formula & symmetry & case & theory & remark & isotropic hyperfine coupling constant a$_{iso}$ for ¹¹⁵In [MHz] & axial component of the ¹¹⁵In hyperfine tensor, (A∥ − a$_{iso}$)/2 [MHz] \\
\hline
ZB indium phosphide & - & V$_{\mathrm{In}}$, charge -2, spin 1/2, about C3v symmetry, nucleus: In with 4 P at 2.56 Å, 6.36 Å from the atom with the most spin, mean of 3 alike & r2SCAN on HSE06 geometries & the isotropic part lacks core polarization; in a test radical the isotropic part was over 25% off the all-electron value & 5.17 & 3.40 \\
bixbyite indium oxide & - & N$_{\mathrm{O}}$-Si$_{\mathrm{In}}$, charge +1, spin 1/2, on the In site with 6 O at a mean 2.19 Å, about C1 symmetry, nucleus: In with 1 N at 2.08 Å and 5 O at 2.16 to 2.48 Å, 2.08 Å from the atom with the most spin & r2SCAN on HSE06 geometries & this charge is never the stable one; the isotropic part lacks core polarization & -265 & -3.68 \\
InGaZnO4 & P2/m & vacancy of Ga next to a vacancy of O, Ga and Zn ordered in rows, charge 0, spin 1/2, on the O site with 2 Ga and 2 Zn at a mean 1.99 Å, about C1 symmetry, nucleus: In with 6 O at 2.10 to 2.26 Å, 4.75 Å from the atom with the most spin & HSE & the isotropic part lacks core polarization & -13.0 & 0.45 \\
monoclinic hafnium oxide & - & In$_{\mathrm{Hf}}$-V$_{\mathrm{O}}$, charge +2, spin 1/2, on the O site with 3 Hf at a mean 2.08 Å, about C1 symmetry, nucleus: In with 6 O at 2.09 to 2.22 Å, part of the defect, 2.2 Å from the atom with the most spin & DD-PBE0 on HSE06 geometries & the isotropic part lacks core polarization & -124 & 2.27 \\
diamond cubic Si & Fd-3m & In on Si's site next to interstitial C, charge 0, spin 1/2, about Cs symmetry, nucleus: In with 5 Si at 2.54 to 3.02 Å, part of the defect, 3.92 Å from the atom with the most spin & DD-PBE0 on HSE06 geometries & sensitive to the k-mesh; rough, as it's sensitive to the k-mesh; the isotropic part lacks core polarization & -6.44 & 0.44 \\